DFT results

According to optB88-vdW//rev-vdW-DF2, the reaction CHCHCCH* → C2H2* + CHC* on Si-terminated IrSi(011) (axes b < a < c) (remark: the same calculation in rev-vdW-DF2 missed its lab check) has a forward activation barrier from the adsorbed reactant of 2.39 eV.
According to optB88-vdW//rev-vdW-DF2, the dissociation step *SiFCH3 → *CH3 + *SiF on the (110) facet of Mo (remark: the same calculation in rev-vdW-DF2 missed its lab check) has a forward activation barrier from the adsorbed reactant of 0.32 eV.
At the rev-vdW-DF2 level, the elementary step WOF2* + * → WOF* + F* on W(110) (remark: this method missed its lab check) shows a forward activation barrier from the adsorbed reactant of 0.16 eV and a transition-state level on the energy profile, with the gas-phase reactant as zero of -4.48 eV.
According to rev-vdW-DF2, the reaction Rh(Me-amd)(CO)2* → Rh(Me-amd)(CO)* + CO* on Si-terminated MnP-type RhSi(011) (axes b < a < c) (Me-amd: N,N'-dimethylacetamidinate) (remark: this method missed its lab check; the saddle has no imaginary mode on a rigid slab) has a forward activation barrier from the adsorbed reactant of 0.77 eV and a transition-state level on the energy profile, with the gas-phase reactant as zero of -2.85 eV.
At the RPBE//rev-vdW-DF2 level, the reaction SiBr3N(CH3)2* → N(CH3)2* + SiBr3* on Si-terminated C49-TiSi2(021) (axes a < c < b) (remark: only an estimate, as no saddle converged; the reactant is unbound in this method, so this means little) shows a forward activation barrier from the adsorbed reactant of 1.57 eV.
According to RPBE//rev-vdW-DF2, the dissociation step *CHCHCCCHCHC → *CCHCHC + *CHCHC on the (211) facet of Ir has a forward activation barrier from the adsorbed reactant of 1.40 eV.
According to r2SCAN+rVV10//rev-vdW-DF2, the carbon-depositing step CHC* → CH* + C* on aluminum-terminated Al3Ti(110) (remark: the same calculation in rev-vdW-DF2 missed its lab check; the saddle has no imaginary mode on a rigid slab) has a forward activation barrier from the adsorbed reactant of 0.93 eV.
At the RPBE//rev-vdW-DF2 level, the elementary step Ru(C2H5)* + * → Ru(C2H4)* + H* on Ru(10-15) (remark: the barrier may be too low, as DFT didn't follow the whole path) shows a forward activation barrier from the adsorbed reactant of 0.11 eV.
At the r2SCAN+rVV10//rev-vdW-DF2 level, H abstraction from BH3* forming BH2* and H* on Rh(111) functionalized with 1.3 acac per nm² (1.57 nm² cell, acac: acetylacetonate) (remark: the same calculation in rev-vdW-DF2 missed its lab check on clean surfaces' barriers; the slab's lower magnetic state isn't used) shows a forward activation barrier from the adsorbed reactant of 0.11 eV.
According to r2SCAN+rVV10//rev-vdW-DF2, Al(CH3)2Br(ads) → Al(CH3)2(ads) + Br(ads) on Al-terminated γ-TiAl(110) (remark: the same calculation in rev-vdW-DF2 missed its lab check; the slab's lower magnetic state isn't used; the top lies below the separated reactants or products) has a forward activation barrier from the adsorbed reactant of 0.12 eV and a transition-state level on the energy profile, with the gas-phase reactant as zero of -1.39 eV.
According to optB88-vdW//rev-vdW-DF2, the elementary step CHCHCHCHCHCHCCH* + * → CHCHCHCHCHCHCC* + H* on Cu(111) (remark: the same calculation in rev-vdW-DF2 missed its lab check) has a forward activation barrier from the adsorbed reactant of 1.38 eV.
At the RPBE//rev-vdW-DF2 level, the decomposition of adsorbed SiH2N(C(CH3)(NCH(CH3)2))(CH(CH3)2) to adsorbed SiHN(C(CH3)(NCH(CH3)2))(CH(CH3)2) and an adsorbed hydrogen atom on the Ni termination of δ-Ni2Si(100) (indexed with b < a < c) shows a forward activation barrier from the adsorbed reactant of 0.15 eV.
At the optB88-vdW//rev-vdW-DF2 level, the reaction AlH(EtCp)* → Al(EtCp)* + H* on Al-terminated RuAl(100) (remark: the same calculation in rev-vdW-DF2 missed its lab check; the top lies below the separated reactants or products) shows a forward activation barrier from the adsorbed reactant of 0.54 eV.
At the rev-vdW-DF2 level, the surface dissociation step SiH3I* + * → SiH3* + I* on Co/Si-terminated CoSi(100) (remark: this method missed its lab check; it probably has a faster way to split) shows a forward activation barrier from the adsorbed reactant of 0.28 eV and a transition-state level on the energy profile, with the gas-phase reactant as zero of -1.76 eV.
At the rev-vdW-DF2 level, the reaction CCHCHCHC* → CHCHCHC* + C* on Ni/Si-terminated NiSi(010) (axes b < a < c) (remark: this method missed its lab check; the surface itself rearranges) shows a forward activation barrier from the adsorbed reactant of 1.56 eV.
At the r2SCAN+rVV10//rev-vdW-DF2 level, the reaction Sc(cyclo[C(CH2)CHCHCHCH])* → Sc* + cyclo[C(CH2)CHCHCHCH]* on Al/Sc-terminated Al3Sc(111) precovered with 12.1 N per nm² (1.16 nm² cell) (remark: the same calculation in rev-vdW-DF2 missed its lab check on clean surfaces' barriers; the surface itself rearranges; the layer rearranges into a lower form than its reference; the layer has a lower arrangement that the search missed; counts from the reactant's rearranged layer; the top may be too high, as its layer is in a higher form than the reactant's; may include a further rebuilding of the surface) shows a forward activation barrier from the adsorbed reactant of 2.83 eV.
According to RPBE//rev-vdW-DF2, surface decomposition of SiClCH3* to SiCH3* + Cl* on the Si termination of NiSi2(111) has a forward activation barrier from the adsorbed reactant of 0.24 eV.
According to r2SCAN+rVV10//rev-vdW-DF2, CH3NCH(a) → CH3N(a) + CH(a), θ-CuAl2(001), Al termination (remark: the same calculation in rev-vdW-DF2 missed its lab check) has a forward activation barrier from the adsorbed reactant of 1.19 eV.
According to RPBE//rev-vdW-DF2, the carbon-depositing step COH* → OH* + C* on silicon-terminated Mo3Si(110) has a forward activation barrier from the adsorbed reactant of 0.97 eV.
According to optB88-vdW//rev-vdW-DF2, the dissociation of adsorbed CH3CCH into adsorbed CH3CC and adsorbed H on the Ru/Si-terminated (110) surface of CsCl-type RuSi (remark: the same calculation in rev-vdW-DF2 missed its lab check) has a forward activation barrier from the adsorbed reactant of 0.99 eV and a transition-state level on the energy profile, with the gas-phase reactant as zero of -0.70 eV.
According to r2SCAN+rVV10//rev-vdW-DF2, the surface dissociation step CH2CCHCCH* + * → CHCCHCCH* + H* on Al/Ir-terminated IrAl(110) (remark: the same calculation in rev-vdW-DF2 missed its lab check) has a forward activation barrier from the adsorbed reactant of 0.47 eV and a transition-state level on the energy profile, with the gas-phase reactant as zero of -3.61 eV.
According to r2SCAN+rVV10//rev-vdW-DF2, H atom transfer from adsorbed CH3N to the Si-terminated (112) surface of tetragonal MoSi2, leaving CH2N* (remark: the same calculation in rev-vdW-DF2 missed its lab check; the surface itself rearranges; the barrier may be too low, as DFT didn't follow the whole path) has a forward activation barrier from the adsorbed reactant of 1.49 eV.
At the RPBE//rev-vdW-DF2 level, the reaction SiC* → C* + Si* on Si-terminated TaSi2(10-12) (remark: the saddle has no imaginary mode on a rigid slab; the surface itself rearranges) shows a forward activation barrier from the adsorbed reactant of 1.22 eV.
According to RPBE//rev-vdW-DF2, the dissociation step *CCHCCHC → *CCHC + *CHC on the (0001) facet of Co (remark: the barrier may be too low, as DFT didn't follow the whole path) has a forward activation barrier from the adsorbed reactant of 1.27 eV.